MnPd₂Cu₅ (Pbam, #55)
functional: r2SCAN, with independent particles
extinction coefficient k of the film at 193 nm: 1.67
refractive index n of the film at 193 nm: 1.12

LiOsF₆ (R-3, #148)
functional: r2SCAN with the gap of HSE06, with independent particles
extinction coefficient k of the film at 193 nm: 0.46
refractive index n of the film at 193 nm: 2.63

InSn₂Sb (I-42d, #122)
functional: r2SCAN+rVV10, with independent particles
extinction coefficient k of the film at 193 nm: 1.96
refractive index n of the film at 193 nm: 0.73
layer thickness d (OD = 3, λ = 193 nm): 59 nm

PtSn4 (Ccce)
functional: r2SCAN, with independent particles
extinction coefficient k of the film at 193 nm: 2.19
refractive index n of the film at 193 nm: 0.82

Na2Sn2Bi (Cmmm)
functional: r2SCAN+rVV10, with independent particles
extinction coefficient k of the film at 193 nm: 1.96
refractive index n of the film at 193 nm: 0.70

MgFeAl₆Si₂O₁₂(BO₃)₂ (Pmc2₁, #26)
functional: r2SCAN+U with the gap of HSE06, with independent particles
extinction coefficient k of the film at 193 nm: 0.03
refractive index n of the film at 193 nm: 1.82

ZrPdSn (F-43m, #216)
functional: r2SCAN+rVV10 with the gap of HSE06, with independent particles
extinction coefficient k of the film at 193 nm: 2.62
refractive index n of the film at 193 nm: 1.81

cuspidine-type La₄Ga₂O₉
functional: r2SCAN with the gap of HSE06, with independent particles
extinction coefficient k of the film at 193 nm: 0.24
refractive index n of the film at 193 nm: 2.55

CaLa₄Si₃O₁₃ (P6₃, #173)
functional: r2SCAN with the gap of HSE06, with independent particles
extinction coefficient k of the film at 193 nm: 0.01
refractive index n of the film at 193 nm: 2.22

inverse trirutile Cr2WO6 (P42/mnm)
functional: r2SCAN+U with the gap of HSE06, with independent particles
extinction coefficient k of the film at 193 nm: 1.39
refractive index n of the film at 193 nm: 2.22

Zn₂Ge₃O₈ (P4₃32, #212)
functional: r2SCAN with the gap of HSE06, with independent particles
extinction coefficient k of the film at 193 nm: 0.24
refractive index n of the film at 193 nm: 2.09

Ti2C (Fd-3m)
functional: r2SCAN+rVV10, with independent particles
extinction coefficient k of the film at 193 nm: 2.44
refractive index n of the film at 193 nm: 1.84

YScMg6 (P4/mmm)
functional: r2SCAN, with independent particles
extinction coefficient k of the film at 193 nm: 1.81
refractive index n of the film at 193 nm: 0.33
layer thickness d (OD = 3, λ = 193 nm): 67 nm

ZnBiSb (P1, #1)
functional: r2SCAN, with independent particles
extinction coefficient k of the film at 193 nm: 2.04
refractive index n of the film at 193 nm: 0.72

Mn3Fe (Pmmm)
functional: r2SCAN, with independent particles
extinction coefficient k of the film at 193 nm: 1.83
refractive index n of the film at 193 nm: 1.30
layer thickness d (OD = 3, λ = 193 nm): 60 nm

Mn₃NiP₂ (Pmc2₁, #26)
functional: r2SCAN, with independent particles
extinction coefficient k of the film at 193 nm: 1.94
refractive index n of the film at 193 nm: 2.02
layer thickness d (OD = 3, λ = 193 nm): 54 nm